Crystal & Symmetry & Functional & Formation energy [eV atom⁻¹] \\
\hline
CuAg$_{2}$Ca$_{3}$ & Cmmm, No. 65 & BEEF-vdW & -0.3 \\
Al$_{2}$Ga$_{2}$In$_{2}$SbAs$_{5}$ & P1, No. 1 & DFT-LDA & -0.3 \\